{"formula": "NdSbSe", "sg": "#62", "xc": "r2SCAN+rVV10", "remark": "4f moments left out", "magnetic moment per atom [μB per atom]": 0.00}
{"formula": "Ni₃IrZn₄", "sg": "#123", "xc": "r2SCAN meta-GGA", "magnetic moment per atom [μB per atom]": 0.00}